alpha-As2Te3 [#12], P at an interstitial site; hybrid DFT (HSE06) (remark: this charge state isn't settled); distance from the P atom to its nearest neighbour, Te (charge +3) 2.44 Å; distance from the P atom to its nearest neighbour, As (charge -1) 2.39 Å